Calculations on the reaction HCl* → Cl* + H* on Ni-terminated δ-Ni2Si(100) (axes b < a < c) precovered with 5.7 Cl per nm² (1.05 nm² of surface per periodic cell) with rev-vdW-DF2 yield a r(Cl···H) of the scissile bond in the transition structure of 1.56 Å, a magnitude of the TS imaginary frequency with the slab atoms held fixed of 486 cm⁻¹, a total net Bader charge of the adsorbed species in the TS geometry of -0.20 e and a ZPVE correction to the forward barrier height of -0.10 eV.